DFT results

formula & symmetry & theory & computed band gap with SOC [eV] \\
\hline
Ag2ZnSnTe2S2 & Fmm2 & r2SCAN+rVV10 & 0.00 \\